{"formula": "GeSe3Ti", "sg": "R-3, No. 148", "case": "nanosheet, 1-layer", "xc": "rVV10", "mean density of states in a window of roughly ±0.2 eV centred on E_F [states/eV per atom]": 0.591, "spin polarization near the Fermi level [%]": 51.67, "largest on-site spin moment [μ_B]": 0.251}
{"formula": "Mg5In6Al", "sg": "Immm", "case": "(001) surface, 6.8 Å film", "xc": "BEEF-vdW", "mean density of states in a window of roughly ±0.2 eV centred on E_F [states/eV per atom]": 0.587}
{"formula": "(0 1 0) CNbV2 surface", "sg": "Cmcm, No. 63", "case": "slab thickness = 13.2 Å", "xc": "optB88-vdW", "mean density of states in a window of roughly ±0.2 eV centred on E_F [states/eV per atom]": 0.744}
{"formula": "(0 0 1) Nb4SbSe8 surface", "sg": "F-43m, No. 216", "case": "slab thickness = 10.6 Å", "xc": "DFT-r2SCAN", "mean density of states in a window of roughly ±0.2 eV centred on E_F [states/eV per atom]": 0.460}
{"formula": "S3Se2Sn3Te", "sg": "Cm, No. 8", "case": "nanosheet, 1-layer", "xc": "rVV10", "mean density of states in a window of roughly ±0.2 eV centred on E_F [states/eV per atom]": 0.225}
{"formula": "(1 0 0) CN2NbTi2 surface", "sg": "I4mm, No. 107", "case": "slab thickness = 4.6 Å", "xc": "r²SCAN+D3(BJ)-ATM", "remark": "doubtful", "mean density of states in a window of roughly ±0.2 eV centred on E_F [states/eV per atom]": 0.438}
{"formula": "Ga3Pd", "case": "thin film exposing the (100) face, slab thickness of about 8 Å", "xc": "optB88-vdW", "remark": "doubtful", "mean density of states in a window of roughly ±0.2 eV centred on E_F [states/eV per atom]": 0.345}
{"formula": "(1 0 0) As2Ni7Ta surface", "sg": "I4/mmm, No. 139", "case": "slab thickness = 7.3 Å", "xc": "SOGGA", "mean density of states in a window of roughly ±0.2 eV centred on E_F [states/eV per atom]": 0.641}
{"formula": "Fe2Ge2Th", "sg": "I4/mmm, No. 139", "xc": "DFT-HSE06", "mean density of states in a window of roughly ±0.2 eV centred on E_F [states/eV per atom]": 0.430}
{"formula": "RuIr8", "case": "(110) film, about 12 Å thick ({100} on the underlying cubic axes), with Ni for the outermost Ir", "xc": "DFT-PBEsol", "mean density of states in a window of roughly ±0.2 eV centred on E_F [states/eV per atom]": 1.256}
{"formula": "(1 1 0) FeGa3Sc4 surface", "sg": "P4/mmm, No. 123", "case": "slab thickness = 11.3 Å", "xc": "DFT-PBEsol", "mean density of states in a window of roughly ±0.2 eV centred on E_F [states/eV per atom]": 0.808}
{"formula": "(1 1 0) MoNbTaW surface", "sg": "F-43m, No. 216", "case": "slab thickness = 4.5 Å", "xc": "rMS-RPBEl", "mean density of states in a window of roughly ±0.2 eV centred on E_F [states/eV per atom]": 1.364}
{"formula": "(0 0 1) GaGe2Ir surface", "sg": "Cmcm, No. 63", "case": "slab thickness = 11.7 Å", "xc": "DFT-HSE06", "mean density of states in a window of roughly ±0.2 eV centred on E_F [states/eV per atom]": 0.277}
{"formula": "Cs2IrFCl5", "sg": "I4mm", "case": "(100) surface, 3.6 Å film", "xc": "DFT-PBEsol", "mean density of states in a window of roughly ±0.2 eV centred on E_F [states/eV per atom]": 0.851, "spin polarization near the Fermi level [%]": -90.00, "largest on-site spin moment [μ_B]": 0.487}
{"formula": "(10-10) InPd4Sc2Y surface", "sg": "R-3m, No. 166", "case": "slab thickness = 4.0 Å", "xc": "DFT-r2SCAN", "mean density of states in a window of roughly ±0.2 eV centred on E_F [states/eV per atom]": 0.686}
{"formula": "(1 0 0) HfMn2P2 surface", "sg": "I4/mmm, No. 139", "case": "slab thickness = 7.6 Å", "xc": "DFT-r2SCAN", "remark": "doubtful", "mean density of states in a window of roughly ±0.2 eV centred on E_F [states/eV per atom]": 0.669, "spin polarization near the Fermi level [%]": -20.36, "largest on-site spin moment [μ_B]": 3.215}
{"formula": "AlNi4Zn", "sg": "C2/m, No. 12", "xc": "DFT-PBEsol", "mean density of states in a window of roughly ±0.2 eV centred on E_F [states/eV per atom]": 0.797, "Hill shear modulus [GPa]": 67.59, "isotropic Young's modulus in the Voigt–Reuss–Hill (VRH) scheme [GPa]": 181.2, "isotropic Poisson ratio (VRH)": 0.340, "polycrystalline longitudinal elastic wave velocity v_l [km s⁻¹]": 5.871, "shear sound speed (polycrystalline) [km s⁻¹]": 2.888}
{"formula": "(0 0 1) Co5NiPt6 surface", "sg": "Immm, No. 71", "case": "slab thickness = 5.6 Å", "xc": "DFT-PBEsol", "mean density of states in a window of roughly ±0.2 eV centred on E_F [states/eV per atom]": 1.640, "spin polarization near the Fermi level [%]": -63.21, "largest on-site spin moment [μ_B]": 2.083}
{"formula": "Ag4BaMg2Zn", "sg": "R-3m, No. 166", "xc": "DFT-PBEsol", "mean density of states in a window of roughly ±0.2 eV centred on E_F [states/eV per atom]": 0.445}
{"formula": "(1 0 0) BiCY3 surface", "sg": "P4/mbm, No. 127", "case": "slab thickness = 10.3 Å", "xc": "v2-sregTM", "mean density of states in a window of roughly ±0.2 eV centred on E_F [states/eV per atom]": 0.831}
{"formula": "(1 1 0) AgMgPtZr surface", "sg": "F-43m, No. 216", "case": "slab thickness = 7.0 Å", "xc": "mBEEF", "mean density of states in a window of roughly ±0.2 eV centred on E_F [states/eV per atom]": 0.683}
{"formula": "(1 0 1) O2Sc4Sn3Y2 surface", "sg": "I4/mmm, No. 139", "case": "slab thickness = 4.3 Å", "xc": "DFT-HSE06", "mean density of states in a window of roughly ±0.2 eV centred on E_F [states/eV per atom]": 0.824}
{"formula": "(0 0 1) Si10Ta2W3 surface", "sg": "C2/m, No. 12", "case": "slab thickness = 10.2 Å", "xc": "DFT-PBEsol", "mean density of states in a window of roughly ±0.2 eV centred on E_F [states/eV per atom]": 0.409}
{"formula": "(0 0 1) GeNiRuSi surface", "sg": "P21, No. 4", "case": "slab thickness = 13.9 Å", "xc": "DFT-PBEsol", "mean density of states in a window of roughly ±0.2 eV centred on E_F [states/eV per atom]": 0.373}
{"formula": "CoITe", "sg": "Pmmn, No. 59", "case": "nanosheet, 3 monolayers", "xc": "DFT-r2SCAN", "mean density of states in a window of roughly ±0.2 eV centred on E_F [states/eV per atom]": 0.329}
{"formula": "(1 0 0) GeIrMg surface", "sg": "P4/nmm, No. 129", "case": "slab thickness = 12.2 Å", "xc": "r²SCAN+rVV10", "mean density of states in a window of roughly ±0.2 eV centred on E_F [states/eV per atom]": 0.463}
{"formula": "PtAuAg2", "sg": "C2/m", "xc": "DFT-r2SCAN", "mean density of states in a window of roughly ±0.2 eV centred on E_F [states/eV per atom]": 0.358, "avg. Fermi velocity v_F [10⁵ m/s]": 8.480}
{"formula": "(0 0 1) LaO surface", "sg": "I-43m, No. 217", "case": "slab thickness = 11.1 Å", "xc": "DFT-HSE06", "mean density of states in a window of roughly ±0.2 eV centred on E_F [states/eV per atom]": 0.387}
{"formula": "(1 0 0) Ga5Mn2 surface", "sg": "P4/mbm, No. 127", "case": "slab thickness = 8.7 Å", "xc": "DFT-r2SCAN", "mean density of states in a window of roughly ±0.2 eV centred on E_F [states/eV per atom]": 0.426, "spin polarization near the Fermi level [%]": -16.37, "largest on-site spin moment [μ_B]": 3.780}
{"formula": "(1 0 1) HfSi2Ti2 surface", "sg": "P4/mbm, No. 127", "case": "slab thickness = 6.0 Å", "xc": "DFT-PBEsol", "mean density of states in a window of roughly ±0.2 eV centred on E_F [states/eV per atom]": 0.885}
{"formula": "In5Sn6", "sg": "C2/m", "case": "(110) surface, 5.4 Å film", "xc": "DFT (LDA)", "mean density of states in a window of roughly ±0.2 eV centred on E_F [states/eV per atom]": 0.510}
{"formula": "(11-20) CoNi3 surface", "sg": "P-6m2, No. 187", "case": "slab thickness = 3.7 Å", "xc": "DFT-HSE06", "remark": "doubtful: the cells may be in different spin or electronic states, so their differences needn't come from the stated change", "mean density of states in a window of roughly ±0.2 eV centred on E_F [states/eV per atom]": 0.199, "spin polarization near the Fermi level [%]": 22.40, "largest on-site spin moment [μ_B]": 2.265}